Simulation summary

DFT (r2SCAN) gives ZnCdSeS (space group Pna21, no. 33) a compression modulus of 63 GPa.
r²SCAN+D4 gives Ra5Hg3Sb (space group Cmcm) a compression modulus of 20 GPa.